Calculated properties

- Sc$_3$Pd$_2$Ni(10-10) in P-3m1, 11.8 Å thick film: DFT-PBEsol surface energy 1.5 J/m^2
- CaSc4Ni5 in P4/mmm, (110) surface, 4.5 Å film: DFT (LDA) (remark: doubtful: it includes the strain energy of another functional's geometry) surface energy 1.3 J/m^2
- Hf$_2$NbC$_3$(10-10) in P-3m1, 8.4 Å thick film: DFT-r2SCAN surface energy 3.7 J/m^2
- Sc$_3$Cu$_2$(110) in P4/mmm, 9.1 Å thick film: DFT-r2SCAN surface energy 1.3 J/m^2